Computed values

* Fe3Al2Si4 in Cmcm: r2SCAN+rVV10 density of states within about 0.4 eV of the Fermi energy 0.263 states/eV per atom
* tetragonal Ni8B3C in No. 89, +2.4% biaxial strain in the (110) plane, other dimensions held: HISS density of states within about 0.4 eV of the Fermi energy 0.330 states/eV per atom, strain-induced change in total energy 17.14 meV atom⁻¹, average in-plane stress (σ_xx + σ_yy)/2 (tensile > 0) 12.80 GPa
* monoclinic Co8BC3 in No. 12, spins alternating (010) planes: HSE12 density of states within about 0.4 eV of the Fermi energy 0.150 states/eV per atom, spin polarisation near the Fermi level -17.57 %, largest atomic spin magnetic moment 1.672 μ_B
* monoclinic HfMoSn2S8 in No. 12, +1.6% biaxial strain in the (001) plane: r2SCAN-L density of states within about 0.4 eV of the Fermi energy 0.462 states/eV per atom
* orthorhombic ordered In0.5Ga0.5Se in No. 74: HISS density of states within about 0.4 eV of the Fermi energy 0.278 states/eV per atom
* In4Al3N2Sb5 in R3m: DFT (LDA) density of states within about 0.4 eV of the Fermi energy 0.144 states/eV per atom
* monoclinic Ca2Ag2CuNi7 in No. 6: DFT-r2SCAN density of states within about 0.4 eV of the Fermi energy 0.971 states/eV per atom
* 4Hb-tantalum(IV) sulfide, +3% uniaxial strain along [1-100], other dimensions held: r2SCAN+rVV10 density of states within about 0.4 eV of the Fermi energy 0.525 states/eV per atom
* trigonal Ga6N2P3As in No. 156: LAK density of states within about 0.4 eV of the Fermi energy 0.039 states/eV per atom
* monoclinic TaWS2Se2 in No. 6: TASK density of states within about 0.4 eV of the Fermi energy 0.277 states/eV per atom
* orthorhombic Nb3Mo13 in No. 38, -2.4% biaxial strain in the (001) plane: DFT-r2SCAN density of states within about 0.4 eV of the Fermi energy 0.517 states/eV per atom, strain-induced change in total energy 24.13 meV atom⁻¹, average in-plane stress (σ_xx + σ_yy)/2 (tensile > 0) -10.99 GPa
* Sc6CoZn5 in Immm: SG4 density of states within about 0.4 eV of the Fermi energy 0.716 states/eV per atom